{"formula": "Pb2BiSb3O6S6", "sg": "P1", "xc": "r2SCAN meta-GGA", "mean Bi–neighbor distance (3 nearest neighbors) [Å]": 2.198}
{"formula": "BiAsSb2S6", "sg": "Cm", "xc": "r²SCAN+D3(BJ)", "mean Bi–neighbor distance (3 nearest neighbors) [Å]": 2.593, "mean As–neighbor distance (3 nearest neighbors) [Å]": 2.351}